Computed values

With HSE06 on r²SCAN geometries, we obtain for an O atom (bonded to 2 Ga and 2 Zn; to 2 Ga and 1 Zn without the defect; 3.65 Å from the defect) at interstitial H (charge -1; as a hydroxyl; nearest metals Zn at 2.4 Å, Zn at 2.4 Å, Zn at 2.5 Å, In at 2.7 Å and Ga at 2.8 Å) in amorphous InGaZnO$_{4}$ (remark: such values missed their lab check; a learned potential made the glass; metals trap two of the electrons, and in HSE06 such forms are almost never as stable as charge +1; includes a lasting rearrangement of the glass) a ¹⁷O quadrupole coupling constant (C_Q) of -2.85 MHz.